First-principles data

Task: estimate the r2SCAN meta-GGA result for the orthorhombic ZrIrGa2(010) surface in Cmcm (9.7 Å film).
Answer: density of states within about 0.2 eV of the Fermi level 0.620 states/eV per atom

Q: What does rev-vdW-DF2 give for trigonal TaNbCN in P3m1 (remark: doubtful: it includes the strain energy of another functional's geometry)?
A: The formation energy is -0.90 eV per atom.

Q: What does MACE-MPA-0 (machine-learned potential) give for tetragonal V2Pd3 in I4/mmm?
A: The elastic constant C44 is 82.98 GPa, the Poisson's ratio (Hill average) is 0.318, the longitudinal speed of sound in a polycrystal is 5.062 km/s, the transverse speed of sound in a polycrystal is 2.615 km/s and the elastic Debye temperature is 356.9 K.

Q: What does HSE12 give for a neutral In vacancy in Mg7In in Fm-3m (64-atom cell) (remark: doubtful)?
A: The density of states within about 0.4 eV of the Fermi level is 0.331 states/eV per atom.

Q: What does r2SCAN+D3(BJ) give for P(Se) in monoclinic Ta3ReS6Se2 in Cm (1 in 4)?
A: The substitution energy is 1.51 eV.

Task: estimate the DFT (PBEsol) result for rhombohedral CsRb2Au3As2 in R-3m.
Answer: hole mass (harmonic mean over directions) 0.566 m_e, shear modulus (Hill average) 9.99 GPa, Young's modulus (Hill average) 26.19 GPa, elastic constant C11 33.71 GPa, elastic constant C12 11.66 GPa and elastic constant C13 18.73 GPa

Q: What does HSE06 hybrid DFT give for the (001) surface of MoAl in Fd-3m (6.2 Å film)?
A: The calculated band gap is 0.00 eV.

Task: estimate the r2SCAN+SOC result for the monoclinic YSbS3(010) surface in P21/m (12.2 Å film) (remark: doubtful: it includes the strain energy of another functional's geometry).
Answer: surface energy 0.48 J/m²

Q: What does DFT-LDA give for a slab model of the (010) surface of Sc6SiSe5 (about 12 Å thick ({110} on the underlying cubic axes))?
A: The calculated band gap is 0.00 eV.

Q: What does HISS give for the tetragonal Sc3ZnAl2(101) surface in P4/mmm (12.5 Å film) (remark: doubtful: it includes the strain energy of another functional's geometry)?
A: The surface energy is 1.64 J/m².

Task: estimate the HSE12 result for ZrTiI4 in Cm.
Answer: calculated band gap 0.48 eV

Task: estimate the DFT (PBEsol) result for V(Nb)^{0} (site 5 of 6) in triclinic Nb6WC2N5 in P1 (28-atom cell).
Answer: density of states within about 0.4 eV of the Fermi level 0.330 states/eV per atom